Computed values

When a Ti atom (in Br2HOTi; bonded to O and 2 Br, and to 2 O of the surface) of the adsorbed product of the step O-TiBr3* + H2O → O-TiBr2(OH)* + HBr (earlier: TiBr4 binds at O-H and loses Br as HBr) on TiO2(001) (anatase, hydroxylated, terminal OH at 4.7 nm⁻²) (adsorbed at a surface density of 0.78 × 10¹⁴ per cm²) is calculated with HSE06 ΔSCF on r2SCAN+rVV10 geometries (remark: its lab check passed, but had no case like this; the real surface's full reconstruction is left out; its calibration, in a metal, may not carry over; the product may have lower forms; less sure for a transition metal in a compound), the core-level Ti 2p3/2 binding energy (from the vacuum level of the adsorbate-free surface, calibrated to one measured line) is 462.98 eV.